Calculated properties

CHF3 adsorbed on Ru(0001), with a full layer of H in fcc hollows, coverage 0.99 per nm², intact | r2SCAN+rVV10 | net atoms-in-molecules (Bader) charge on the adsorbate -0.03 e | work function change upon adsorption 0.26 eV
Mo(PF3)3 on the (110) surface of molybdenum | rev-vdW-DF2 | net QTAIM charge on the adsorbate -0.95 e | adsorbate-induced work function change, one adsorbate per 1.75 nm² 0.31 eV | harmonic ν_max of the adsorbate 803 1/cm